First-principles data

ωB97X-D3(BJ) gives gaseous LaCl3(CO)⁺ (doublet, cation of: carbonyltrichlorolanthanum) a maximum Cl–La–Cl valence angle of 113 deg.